DFT results

* ordered Cd0.5Zn0.5Te, (110) film, thickness ≈ 9 Å, Se substituted for the outermost Te: revPBE EA 3.97 eV
* L10 PdZn, (1 0 1)-oriented surface, 8.9 Å thin film: GGA-PBE (remark: doubtful) electronic density of states near the Fermi level (within about 0.2 eV) 0.304 states/eV per atom